Computed values

Within r2SCAN, CdSiPAs in I2₁2₁2₁ is found to have a shear modulus (Hill average) of 38.50 GPa, a Young's modulus (Hill average) of 98.79 GPa, a Poisson's ratio (Hill average) of 0.283, a longitudinal speed of sound in a polycrystal of 5.293 km/s and a transverse speed of sound in a polycrystal of 2.913 km/s.
AlBNAs in Amm2 was studied in optB88-vdW, where its theoretical band gap equals 1.49 eV.